surface reaction CH3C(O)2CHC(CH3)O* + O* ⟶ CH3C(O)2CHC(CH2)O* + OH* on the Ru(10-11) slab
functional: RPBE//rev-vdW-DF2
remark: not checked against measurements
reaction energy relative to isolated adsorbed species, without coadsorbate interactions: 0.16 eV